Formula, Symmetry, Method, Result
VNi9Ga2, P4/mmm, DFT (r2SCAN), "ħω_p 2.37 eV; vF,rms 2.07 ×10⁵ m/s; ρ0λ product 23.2 ×10⁻¹⁶ Ω m²; lowest free-carrier plasma energy 2.12 eV; maximum Drude plasma frequency 2.49 eV; ρλ product along the best axis 21.1 ×10⁻¹⁶ Ω m²"
ScSrSi4N7, #186, DFT (r2SCAN), incompressibility 197 GPa